Formula; Symmetry; Theory; Remark; Result
InB2N2P; P3m1; HSE06+D3(BJ); doubtful: it relaxed to a cell whose proportions differ from the given one's by over 8%; "elastic modulus C33 44.50 GPa; elastic modulus C44 9.88 GPa; Poisson's ratio νH in the Hill approximation 0.255"
tetragonal TaCuGe2; P4/nmm, tetragonal; hybrid DFT (HSE06); -; "elastic modulus C33 225.9 GPa; elastic modulus C44 89.13 GPa; Poisson's ratio νH in the Hill approximation 0.274; vL (polycrystal) 5.034 km/s; shear sound speed (polycrystalline) 2.810 km/s; θD from the mean sound velocity 376.8 K"
tetragonal Mg4CdS5; I-4m2, tetragonal; DFT (r2SCAN); -; "elastic modulus C33 74.11 GPa; elastic modulus C44 30.69 GPa; Poisson's ratio νH in the Hill approximation 0.350; vL (polycrystal) 5.761 km/s; shear sound speed (polycrystalline) 2.768 km/s; θD from the mean sound velocity 325.2 K"
BaMnGa2Ge; P4/mmm; N12; -; "elastic modulus C33 239.7 GPa; elastic modulus C44 44.89 GPa; Poisson's ratio νH in the Hill approximation 0.202; vL (polycrystal) 5.032 km/s; shear sound speed (polycrystalline) 3.075 km/s; θD from the mean sound velocity 372.3 K"
rhombohedral Ag3LuBr6; R3, rhombohedral; DFT (PBEsol); -; "elastic modulus C33 49.97 GPa; elastic modulus C44 6.64 GPa; Poisson's ratio νH in the Hill approximation 0.416; vL (polycrystal) 2.858 km/s; shear sound speed (polycrystalline) 1.085 km/s; θD from the mean sound velocity 122.4 K"
rhombohedral Al2SnI6; R3, rhombohedral; PBEsol+D3(BJ); -; "elastic modulus C33 31.97 GPa; elastic modulus C44 8.23 GPa; highest Γ-point phonon frequency of the simulation cell 464.2 cm^-1; Poisson's ratio νH in the Hill approximation 0.313"
NiAlGe; P4/nmm; DFT (PBEsol); -; "elastic modulus C33 289.2 GPa; elastic modulus C44 57.43 GPa; free-carrier plasma energy averaged over all directions 5.234 eV; basal-plane Drude plasma energy ħω_p 5.690 eV; unscreened plasma frequency along c 4.174 eV; ρ × λ (directional average) 12.15 10⁻¹⁶ Ω m²"
trigonal BAl3P3Sb; P3m1, trigonal; DFT (PBEsol); -; "elastic modulus C33 195.4 GPa; elastic modulus C44 31.12 GPa; Poisson's ratio νH in the Hill approximation 0.334; empirically estimated Vickers hardness 4.444 GPa; vL (polycrystal) 6.098 km/s; shear sound speed (polycrystalline) 3.042 km/s"
tetragonal AlMo4; I4/m, tetragonal; DFT (PBEsol); -; "elastic modulus C33 390.7 GPa; elastic modulus C44 125.1 GPa; Poisson's ratio νH in the Hill approximation 0.294; vL (polycrystal) 6.564 km/s; shear sound speed (polycrystalline) 3.546 km/s; θD from the mean sound velocity 476.3 K"
MgSc2HfO6; R-3; DFT (PBEsol); -; "elastic modulus C33 143.7 GPa; elastic modulus C44 44.09 GPa; Poisson's ratio νH in the Hill approximation 0.254; vL (polycrystal) 6.434 km/s; shear sound speed (polycrystalline) 3.696 km/s; θD from the mean sound velocity 534.2 K"
tetragonal LaTiIr2Ga; I-4m2, tetragonal; DFT (PBEsol); -; "elastic modulus C33 212.3 GPa; elastic modulus C44 12.98 GPa; free-carrier plasma energy averaged over all directions 3.459 eV; basal-plane Drude plasma energy ħω_p 3.849 eV; unscreened plasma frequency along c 2.503 eV; ρ × λ (directional average) 14.84 10⁻¹⁶ Ω m²"
hexagonal TaRhRu; P63/mmc, hexagonal; hybrid DFT (HSE06); -; "elastic modulus C33 520.0 GPa; elastic modulus C44 58.04 GPa; Poisson's ratio νH in the Hill approximation 0.342; vL (polycrystal) 5.378 km/s; shear sound speed (polycrystalline) 2.638 km/s; θD from the mean sound velocity 358.6 K"
tetragonal SrMg2Cu2; I4/mmm, tetragonal; DFT (PBEsol); -; "elastic modulus C33 72.94 GPa; elastic modulus C44 21.92 GPa; Poisson's ratio νH in the Hill approximation 0.322; vL (polycrystal) 4.218 km/s; shear sound speed (polycrystalline) 2.162 km/s; θD from the mean sound velocity 259.4 K"
trigonal Pt2S3Te; P3m1, trigonal; BEEF-vdW; doubtful: it relaxed to a cell whose proportions differ from the given one's by over 8%; "elastic modulus C33 3.70 GPa; elastic modulus C44 4.49 GPa; Poisson's ratio νH in the Hill approximation 0.215"
hexagonal Mg3Y3IrSi2; P-62m, hexagonal; DFT (PBEsol); -; "elastic modulus C33 138.0 GPa; elastic modulus C44 72.84 GPa; Poisson's ratio νH in the Hill approximation 0.229; vL (polycrystal) 5.431 km/s; shear sound speed (polycrystalline) 3.219 km/s; θD from the mean sound velocity 386.8 K"
Ge3S4Se2; P3m1; rVV10; -; "elastic modulus C33 35.30 GPa; elastic modulus C44 8.52 GPa; Poisson's ratio νH in the Hill approximation 0.307"
tetragonal Ti2CoAl3; P4/mmm, tetragonal; HISS; -; "elastic modulus C33 217.7 GPa; elastic modulus C44 143.4 GPa; Poisson's ratio νH in the Hill approximation 0.194; vL (polycrystal) 7.960 km/s; shear sound speed (polycrystalline) 4.904 km/s; θD from the mean sound velocity 664.3 K"
hexagonal CaScB4; P6/mmm, hexagonal; DFT (PBEsol); -; "elastic modulus C33 329.1 GPa; elastic modulus C44 127.7 GPa; free-carrier plasma energy averaged over all directions 3.883 eV; basal-plane Drude plasma energy ħω_p 4.651 eV; unscreened plasma frequency along c 1.399 eV; ρ × λ (directional average) 18.61 10⁻¹⁶ Ω m²"
tetragonal Ti2Ru3RhAl2; P4/mmm, tetragonal; DFT (PBEsol); -; "elastic modulus C33 413.2 GPa; elastic modulus C44 94.30 GPa; Poisson's ratio νH in the Hill approximation 0.282; vL (polycrystal) 6.688 km/s; shear sound speed (polycrystalline) 3.683 km/s; θD from the mean sound velocity 511.2 K"
tetragonal Rb2LiOCl; P4/mmm, tetragonal; DFT (PBEsol); -; "elastic modulus C33 78.74 GPa; elastic modulus C44 10.56 GPa; Poisson's ratio νH in the Hill approximation 0.256; vL (polycrystal) 3.913 km/s; shear sound speed (polycrystalline) 2.242 km/s; θD from the mean sound velocity 259.1 K"
tetragonal CaLa2InS; P4/mmm, tetragonal; WC; -; "elastic modulus C33 106.0 GPa; elastic modulus C44 19.01 GPa; Poisson's ratio νH in the Hill approximation 0.265; vL (polycrystal) 4.267 km/s; shear sound speed (polycrystalline) 2.414 km/s; θD from the mean sound velocity 253.7 K"
HgMg3S3Se; R3m; B3LYP; -; "elastic modulus C33 92.60 GPa; elastic modulus C44 18.11 GPa; Poisson's ratio νH in the Hill approximation 0.326; vL (polycrystal) 4.635 km/s; shear sound speed (polycrystalline) 2.355 km/s; θD from the mean sound velocity 268.3 K"
KCaAs; P4/nmm; DFT (PBEsol); -; "elastic modulus C33 39.13 GPa; elastic modulus C44 6.35 GPa; Poisson's ratio νH in the Hill approximation 0.298; vL (polycrystal) 3.823 km/s; shear sound speed (polycrystalline) 2.051 km/s; θD from the mean sound velocity 214.0 K"
hexagonal LaAu4Sn; P6/mmm, hexagonal; DFT (PBEsol); -; "elastic modulus C33 113.5 GPa; elastic modulus C44 10.10 GPa; Poisson's ratio νH in the Hill approximation 0.432; vL (polycrystal) 2.978 km/s; shear sound speed (polycrystalline) 1.032 km/s; θD from the mean sound velocity 125.5 K"